DFT results

Task: estimate the r2SCAN+rVV10 result for a surface Mo atom (bonded to 10 Mo, and to Cl of the adsorbate; level with the adsorbate-free surface's top heavy atom; one of 3 alike) beside reacted HCl (split into Cl (on Mo) and H (on Mo)) on adsorbate-free Mo(110) (areal coverage of 0.89 per square nanometer) (remark: other products may be lower).
Answer: length of the shortest molybdenum–molybdenum bond 2.66 angstrom, length of the longest molybdenum–molybdenum bond 3.15 angstrom and surface–adsorbate Mo–Cl bond length 2.56 angstrom